Na2HCl [R-3m, no. 166] by DFT-PBEsol -> average volume per atom 18.2 Å^3/atom